Calculations on the gas-phase protolysis PtCl2(CO)2 + CH3CH(CH3)OH → Pt(CH3CH(CH3)O)Cl(CO)2 + HCl with ωB97X-D3(BJ) yield a reaction entropy at 298 K and 1 bar of -30.8 J/(mol K) and a zero-point contribution to the reaction enthalpy of -10.6 kJ/mol.
With scalar-relativistic LDA, we obtain for the potassium–zirconium neutral-atom pair in isolation (lowest state found, referenced to the free atoms) (remark: not checked against measurements) an interaction energy (0.25 Å apart) of 8188.2 eV, an interaction energy (0.3 Å apart) of 5386.7 eV, an interaction energy (0.35 Å apart) of 3755.8 eV, an interaction energy (0.4 Å apart) of 2623.3 eV, an interaction energy (0.45 Å apart) of 1863.0 eV and an interaction energy (0.5 Å apart) of 1366.4 eV.
Calculations on Ce-doped wurtzite Zn0.67Mg0.33O with Ce on 2.08% of cation sites and charge-compensating vacancies on 2.08% of cation sites (zero stress, one Zn30Mg16CeO48 special quasirandom structure (SQS)) with DFT (r2SCAN) (remark: not checked against measurements) yield an electromechanical coupling kt² of 12.5 %.
With ωB97M(2)//PBE0-D3(BJ), we obtain for the gas-phase reaction Bi(NMe2)3 + NH3 → Bi(NH2)(NMe2)2 + HNMe2 (remark: not checked against measurements; the barrier from the reactants' complex may be much higher) an activation enthalpy at 298 K (one step, from separated reactants) of 58.6 kJ/mol.
Calculations on CO2/Si(111):H, with each top-layer Si bonded to a single H (molecular adsorption, coverage 0.87 nm⁻²) with r²SCAN+rVV10 yield a net Bader charge on the adsorbate of -0.02 e and a vacuum level shift on adsorption of 0.00 eV.
With harmonic transition-state theory on rev-vdW-DF2, we obtain for CH2CH* dissociation to CH2C* and H* on NiSi(010) with mixed Ni/Si termination (indexed with b < a < c) (remark: this method missed its lab check on barriers; the barrier may be too low, as DFT didn't follow the whole path) a log10 of the forward rate constant in s⁻¹ (200 °C) of 3.9, a log10 of the forward rate constant in s⁻¹ (300 °C) of 5.5, a log10 of the forward rate constant in s⁻¹ (400 °C) of 6.7 and a log10 of the backward rate constant in s⁻¹ (300 °C, per site at unit coverages) of 4.2.
With B3LYP-D4/C-PCM, we obtain for transition state 3 of the SiF3-OSi(OSiH3)3 + OH⁻ reaction in water (Si–O scission pathway, cluster model of SiO2) (3 further explicit waters, etchant at 1 mol/L, associative path; at this point: Si-O breaks and 3 H transfers) a Si-O distance (bond to the leaving group) of 1.848 Å and a magnitude of the imaginary frequency of 467 cm-1.
Calculations on a single Na atom on free-standing graphene with a four-atom hole made by removing one C and the three atoms bonded to it, whose 6 rim atoms each carry one H (at the saddle point for penetration through the sheet) with r²SCAN+rVV10 yield a deformation energy of the sheet of 0.35 eV.
Calculations on the appearance of O⁺ from gaseous WOCl3 under electron impact (co-products: WCl3 + 2 e⁻) with r²SCAN-D4//ωB97X-D3(BJ) (remark: not checked against measurements) yield a thermochemical threshold energy at 0 K of 20.93 eV.
With RPBE//rev-vdW-DF2, we obtain for the reaction MoCl5* + H* → MoCl4* + HCl* on Si-terminated Mo5Si3(110) (remark: only an estimate, as no saddle converged; further bonds break past the saddle) an activation barrier from the separately adsorbed reactants of 2.27 eV.
Calculations on Mo2CoB2 [Immm] with PBEsol + Boltzmann transport (remark: the same calculation in r2SCAN missed its lab check) yield a phonon-limited resistivity at 295 K (along a) of 19.0 μΩ cm, a phonon-limited resistivity at 295 K (along b) of 15.0 μΩ cm, a phonon-limited resistivity at 295 K (along c) of 24.6 μΩ cm and a phonon-limited resistivity at 295 K (averaged over directions) of 18.8 μΩ cm.
With scalar-relativistic MP2, we obtain for the palladium–osmium neutral-atom pair in isolation (lowest state found, referenced to the free atoms) (remark: not checked against measurements; lacks spin-orbit coupling, which matters here) an interaction energy (2 Å apart) of -0.375 eV and an interaction energy (2.2 Å apart) of -1.597 eV.
With hybrid DFT (HSE06), we obtain for the vacancy-vacancy pair (Vac_Si–Vac_Si) in 4H-SiC [P63mc] (both defects at cubic (k) sites of the Si sublattice, net magnetic moment 2 μB when the charge is 0 and 3 μB when it is -1) (remark: the same atoms are lower as another defect; the spin is unsure; may be a broken-symmetry spin state; other motions may carry the capture; such barriers missed their lab check, and real ones can be far lower) a Marcus capture barrier (electron capture at charge 0) of 0.73 eV.
Calculations on an In atom (with a share of the trapped electrons; neighbours O at 2.05, 2.18, 2.19 and 2.30 Å; nearest metal In at 2.83 Å; 2.03 Å from the defect) at an O vacancy (charge 0; the missing O was bonded to 3 In; nearest metals In at 1.6 Å, In at 2.0 Å, In at 2.3 Å, In at 3.6 Å and In at 3.6 Å) in In-Zn-O in the amorphous phase (In:Zn at. ratio 2:1) with LAK ΔSCF on r²SCAN geometries (remark: not checked against measurements; a learned potential made the glass; it may ionize in a larger cell) yield a core-level In 3d binding-energy shift (relative to its element's mean in the defect-free film) of -0.42 eV.
Calculations on a Zn atom (neighbours O at 1.87, 1.94 and 1.95 Å; nearest metal Ga at 2.74 Å; 2.77 Å from the defect) at interstitial H (charge 0; as a hydroxyl; nearest metals Ga at 2.4 Å, Zn at 2.5 Å, Ga at 2.6 Å, Zn at 2.7 Å and Zn at 2.8 Å) in Ga-Zn-O in the amorphous phase (Ga:Zn at. ratio 1:2) with LAK on r²SCAN geometries (remark: not checked against measurements; a learned potential made the glass; the isotropic part lacks core polarization; this form is never the stable one in HSE06) yield an isotropic ⁶⁷Zn hyperfine coupling of 63.6 MHz, a principal ⁶⁷Zn hyperfine value (smallest in size) of 53.8 MHz, a principal ⁶⁷Zn hyperfine value (middle in size) of 58.9 MHz and a principal ⁶⁷Zn hyperfine value (largest in size) of 78.2 MHz.
Calculations on Bi-substituted polar orthorhombic HfO2 with Bi on 12.5% of cation sites and 3.12% of the O sites vacant to compensate it (0 GPa, one Hf28Bi4O62 quasirandom supercell, spatially uniform +P to −P switching, tetragonal pathway) with r²SCAN+rVV10 (remark: this method missed its lab check; real films switch at far lower fields) yield an intrinsic coercive field from the path's steepest slope (forward) of 13.0 MV/cm and an intrinsic coercive field from the path's steepest slope (backward) of 12.6 MV/cm.
Calculations on decomposition of adsorbed SiFCH3 to adsorbed CH3 and adsorbed SiF on the W(110) surface with rev-vdW-DF2 yield a C-Si distance in the transition state (breaking bond) of 2.33 Å, a magnitude of the transition state's imaginary frequency (rigid slab) of 271 cm-1, a net Bader charge on the adsorbate in the transition state of -0.45 e and a zero-point correction to the forward barrier of -0.03 eV.
Calculations on the gas-phase dissociative ionization e⁻ + tBuNHNH2 → (CH3)2CNHNH2 + CH3⁺ + 2 e⁻ (parent molecule: tert-butylhydrazine) with ωB97M-V//ωB97X-D3(BJ) yield a thermochemical threshold energy at 0 K of 13.17 eV.
Calculations on a free-standing 1.3 nm thick (100) film of TiSi [Pnma] (16 atomic layers, both faces Ti-terminated and cut 0.86 Å above the next Si layer, 300 K, current along [010], by projection on atomic spheres) with DFT (r2SCAN) (remark: very sensitive to the Fermi level) yield a share of the ballistic conductance (layer 7 from the top, Si) of 0.5 % and a share of the ballistic conductance (layer 8 from the top, Ti) of 10.3 %.
With r²SCAN+rVV10, we obtain for polar orthorhombic (Pca21) Hf0.5Zr0.5O2 with Gd on 6.25% of the cation sites and compensating vacancies on 1.56% of the O sites ((111) film at 0% biaxial strain, one quasi-random Hf15Zr15Gd2O63 cell, lowest unconstrained path found for polarization reversal in 32 formula units) (remark: not checked against measurements) a switching barrier of 40.5 meV per formula unit.
Calculations on a fluorine interstitial (F_i) in InGaZnO4 [P2/m] (Ga and Zn ordered in rows, charge +2, spin 3/2, about Cs symmetry, nucleus: F with 1 Ga at 1.92 Å and 2 Zn at 1.99 to 2.00 Å, part of the defect, 4.45 Å from the atom with the most spin) with hybrid DFT (HSE06) (remark: in a test radical the isotropic part was over 25% off the all-electron value) yield a principal ¹⁹F hyperfine value (smallest in size) of -11.5 MHz, a principal ¹⁹F hyperfine value (middle in size) of 22.3 MHz, a principal ¹⁹F hyperfine value (largest in size) of 38.7 MHz and a core-polarization part of the isotropic ¹⁹F hyperfine coupling of -17.5 MHz.
With r²SCAN+rVV10, we obtain for the 4-cation-layer rutile (P42/mnm) TiO2(110) slab in vacuum (2×1 in-plane cell, uptake of 1 H2O per face per 38 Å²) (remark: not checked against measurements) a mean bond length in cation layer 1 (counted from the surface, mean of both faces) of 1.930 Å and a mean bond length in cation layer 2 (counted from the surface, mean of both faces) of 1.942 Å.
Calculations on the reaction Br* + H* → HBr (ligand's removal by adsorbed hydrogen; following HBr → Br* + H*) on bare Rh(111) surface (0.99 nm² supercell) with rev-vdW-DF2//r²SCAN+rVV10 (remark: not checked against measurements; its electronic state is in doubt; r2SCAN+rVV10's magnetism here may be an artefact; the products lie above the transition state; the saddle covers only part of the step) yield an activation barrier of 0.15 eV and an overall barrier (largest rise from any state to a later one, desorption included) of 2.22 eV.
Calculations on gaseous MoO2(OH)Br with ωB97X-D3(BJ) yield a dipole moment of 2.69 D.
With HSEsol, we obtain for the magnesium-fluorine pair (Mg_Ga–F_O) in beta-Ga2O3 [C2/m] (minimum-energy configuration at every charge state) (remark: not checked against measurements) a transition level above valence band (+1/0) of 0.41 eV, a pressure coefficient of the transition level's height above the valence band (+1/0) of -7 meV/GPa and a pressure coefficient of the transition level's depth below the conduction band (+1/0) of 51 meV/GPa.
Calculations on one F atom on free-standing monolayer h-BN with a four-atom hole (one N and its three neighbours) whose 6 rim atoms are replaced by O (at the transition state for permeation) with r²SCAN+rVV10 (remark: within the noise) yield a harmonic wavenumber of the guest with the sheet held still (3rd highest mode, negative if imaginary) of -55 cm-1.
With DD-PBE0 on HSE06 geometries, we obtain for the phosphorus-nitrogen pair (P_Si–N_O) in alpha-quartz SiO2 [P3221] (-1 charge state, S = 1/2, symmetry close to C1) (remark: this charge is never the stable one) a net spin on all the N atoms of 0.04 electrons, a net spin on all the O atoms of 0.44 electrons, a net spin on all the P atoms of 0.50 electrons and a net spin on all the Si atoms of 0.01 electrons.
With DD-PBE0 on r²SCAN geometries, we obtain for Ru_i in Si-rich a-SiN:H with 13 at.% H (charge state +2, E_F at midgap, averaged over the lowest-energy site of each cell) (remark: not checked against measurements; the glass is a bond-switching model) a solution energy (against a free Ru atom) of -2.95 eV.
With scalar-relativistic Hartree-Fock, we obtain for the argon–gallium neutral-atom pair in isolation (lowest state found, referenced to the free atoms) (remark: not checked against measurements) an interaction energy (1.1 Å apart) of 64.28 eV, an interaction energy (1.2 Å apart) of 44.13 eV, an interaction energy (1.3 Å apart) of 30.31 eV, an interaction energy (1.4 Å apart) of 20.90 eV, an interaction energy (1.5 Å apart) of 14.54 eV and an interaction energy (1.6 Å apart) of 10.24 eV.
Calculations on the krypton–rhenium neutral-atom pair in isolation (lowest unrestricted SCF solution located) with scalar-relativistic r²SCAN yield an expectation value of S² (0.8 Å apart) of 0.75, an expectation value of S² (0.9 Å apart) of 0.75, an expectation value of S² (1 Å apart) of 3.76, an expectation value of S² (1.1 Å apart) of 0.76, an expectation value of S² (1.2 Å apart) of 0.76 and an expectation value of S² (1.3 Å apart) of 0.76.
With ωB97M-V//ωB97X-D3(BJ), we obtain for the gas-phase dissociation ClNO2⁺ (in loosely held pieces) → NO2⁺ + Cl (remark: not checked against measurements) a dissociation energy at 0 K of 0.24 eV.
With HSE06 on r²SCAN geometries, we obtain for an O atom (bonded to 1 Ga and 3 Zn; 2.64 Å from the defect) at an O vacancy holding one H (charge +1; as H on metal; the missing O was bonded to 2 Ga and 2 Zn; nearest metals Ga at 1.8 Å, Zn at 2.0 Å, Ga at 2.5 Å, Zn at 2.7 Å and Zn at 2.9 Å) in amorphous Ga-Zn oxide (Ga:Zn = 1:1) (remark: such values missed their lab check; a learned potential made the glass) a quadrupole coupling C_Q of ¹⁷O of 3.13 MHz.